Relaxed structures from a DFT study of the gas-phase protolysis ScCl3 + CH3C(O)OH → Sc(CH3C(O)O)Cl2 + HCl

They can include metastable forms and fragments. Learned potentials proposed many of the starting structures.

A free molecule (2 C, 2 Cl, 3 H, 2 O and 1 Sc atoms, singlet), relaxed in ωB97X-D3(BJ):
10
pbc="F F F"
Sc 1.09 -0.207 1.714
C -1.009 0.196 -1.566
H -1.278 1.247 -1.73
H -0.36 -0.132 -2.395
H -1.896 -0.45 -1.544
C -0.229 0.051 -0.299
O 0.494 1.01 0.144
O -0.237 -1.046 0.359
Cl 3.232 -0.987 1.568
Cl 0.192 0.319 3.749

The reactants' complex (2 C, 3 Cl, 4 H, 2 O and 1 Sc atoms, singlet), relaxed in ωB97X-D3(BJ):
12
pbc="F F F"
Sc -0.333 -2.011 1.144
Cl -1.103 -3.684 -0.207
Cl -2.022 -0.712 2.149
Cl 1.425 -2.486 2.522
C 0.831 1.48 -1.386
H 1.761 1.812 -0.896
H 1.104 0.816 -2.216
H 0.28 2.36 -1.739
C 0.038 0.717 -0.375
O 0.3 -0.47 -0.112
O -0.911 1.378 0.219
H -1.369 0.801 0.895
